CaLaRh₂P₂ in Imm2, compare: mixture
functional: RPBE against the same mixture
energy above the competing-phase mixture (RPBE): 29 meV/atom

ScNi3B in Pm-3m
functional: r2SCAN meta-GGA
average volume per atom: 11.7 Å^3/atom

LaCuGeTe₃ in Cmcm
functional: r2SCAN+rVV10
minimum optical phonon frequency at q = 0: 40 cm^-1
phonon ω_max: 166 cm^-1

half-Heusler VRuSb, temperature: 300
functional: Boltzmann equation in PET-MAD, on a structure that the potential relaxed and DFT didn't
direction-averaged lattice thermal conductivity at 300 K from the phonon BTE with a machine-learning interatomic potential: 12.16 W/(m K)
lattice thermal conductivity along the most conductive direction at 300 K from the Boltzmann transport equation with a machine-learned potential: 12.16 W/(m K)
κL along the lowest-κ direction at 300 K (MLIP, BTE): 12.16 W/(m K)
κph anisotropy ratio (max/min, 300 K, MLFF + BTE): 1.00
average lattice thermal conductivity without isotope scattering at 300 K from the Boltzmann transport equation with a machine-learned interatomic potential: 12.36 W/(m K)
MLIP-predicted mean relative line width of the phonon modes at 300 K from the Peierls-Boltzmann equation: 0.8 %

Ti₄SnN₃ in P6₃/mmc
functional: r2SCAN, from the Fermi surface
average plasma frequency ωp: 3.77 eV

SrCu2Si2 in I4/mmm
functional: r2SCAN meta-GGA
calculated band gap: 0.00 eV

cubic perovskite NaMoO₃
functional: r2SCAN+rVV10
remark: the magnetic order is undecided
largest atomic magnetic moment: 0.09 μB
spontaneous magnetization: 0.03 T
magnitude of the spin polarisation of the Fermi-level density of states: 4 %
lowest energy among non-FM spin configurations, referenced to FM: 1 meV per magnetic atom

Li5In2Al2 in P-3m1
functional: r2SCAN meta-GGA
ρph(300 K) along the best-conducting direction (r2SCAN): 10.64 μΩ·cm

Li6UO6 in R-3m
functional: r2SCAN meta-GGA
calculated band gap: 2.39 eV

LiSr₂Bi in Fm-3m
functional: HSE06 hybrid DFT
calculated band gap: 0.00 eV

Zn2Sn5P4Cl4 in P2/m
functional: r2SCAN meta-GGA
calculated band gap: 0.00 eV

NaCl-type ScBi
functional: r2SCAN meta-GGA
width of the hyperbolic energy window: 0.00 eV
chroma in the L*a*b* color space: 1
L*: 74
color coordinate a*: 1
CIE b*: -1
smallest principal plasma frequency ħω_p: 2.49 eV

Cs3Mg2F7 in I4/mmm
functional: r2SCAN meta-GGA
average volume per atom: 16.8 Å^3/atom

SrBi2O(BO3)2 in P63
functional: HSE06 hybrid DFT
calculated band gap: 4.08 eV

CaRh₆Sb₄ in P-6m2
functional: r2SCAN meta-GGA
magnetic moment per atom: 0.00 μB/atom

BaGa₂O₄ in Ama2
functional: HSE06 hybrid DFT
calculated band gap: 4.81 eV

Ba₂Pb in Pnma, element: Ba
functional: r2SCAN meta-GGA
lowest r2SCAN phonon frequency among zone-center optical and cell-doubling modes: 19 cm^-1

CsMg4Ga2Ge2 in P4/mmm
functional: r2SCAN meta-GGA
ΔHf: -0.12 eV per atom

Cs2TeSeS in P21
functional: r2SCAN+rVV10
average volume per atom: 37.1 Å^3/atom

LiMgAuIn in F-43m
functional: r2SCAN, for the best-conducting or the mean polarisation
energy ħω_pl of the lowest plasma resonance (highest-conductivity or mean polarisation): 1.96 eV

AuC₄N₃ in P2₁/m
functional: r2SCAN+D4
static εr: 4.8

CaZn in Cmcm
functional: DFT (PBEsol)
ΔHf: -0.22 eV per atom

AgNbMoO₆ in P-42₁m
functional: BEEF-vdW
average volume per atom: 13.4 Å^3/atom

Ba₃W₂O₉ in Cm
functional: r2SCAN meta-GGA
ΔHf: -2.92 eV per atom